A nitrogen-for-oxygen substitution in cubic Y2O3 (charge -1, atom: Y with 1 N at 2.23 Å and 5 O at 2.26 to 2.38 Å, 2.2 Å from the defect) was studied in HSE06 ΔSCF on r2SCAN geometries (remark: such values missed their lab check, which had only other elements), where its Y 3d BE shift referenced to the same crystallographic site in the pristine host equals -0.94 eV and its Y 3d core-level binding energy shift relative to the average over Y sites in the perfect crystal equals -0.97 eV.